Calculated properties

Ag₂Al₂SSe₃ (space group C2) by derived from a search for surface states (r2SCAN+rVV10) (remark: may differ on a face or cut of like energy) => surface-to-bulk band gap ratio (semilocal DFT) 90 %
CuMgZn (space group Imma), (121) facet by r²SCAN => work function Φ 4.10 eV
Ba3PdBi2 (space group Pnma), (101) surface by r2SCAN+rVV10 => surface energy γ 0.51 J/m^2
CuSi₃Y₂ (space group Fmmm) by r²SCAN => ρ_calc 4.83 g/cm^3, energy relative to competing phases -44 meV/atom, cohesion energy 5.16 eV atom⁻¹, total density of states (TDOS) at EF 0.26 per eV per atom
Cu2BeGeS4 (space group I-4), (110) surface by r²SCAN => surface energy γ 0.98 J/m^2
AuMn₇N₂ (space group P4/mmm) by r²SCAN => ρ_calc 7.91 g/cm^3, energy relative to competing phases -8 meV/atom, cohesion energy 3.97 eV atom⁻¹, total density of states (TDOS) at EF 0.28 per eV per atom
CoGa₅Sc (space group P4/mmm) by r²SCAN => elastic shear modulus 60 GPa, elastic modulus 152 GPa
O₂Sn₃Sr₉ (space group P3̄m1) by r²SCAN => elastic shear modulus 32 GPa, elastic modulus 76 GPa